| Compound | Case | Functional | Remark | Vacuum level at the polarization's positive face minus that at its negative face [eV] |
|---|---|---|---|---|
| a free-standing (101) film of 8 cation layers cut from polar orthorhombic (Pca21) HfO2 | polar axis c, at +3% biaxial strain, bare | HSE06 on r²SCAN+rVV10 geometries | not checked against measurements; it may have no barrier to the lower form; only metastable | -1.54 |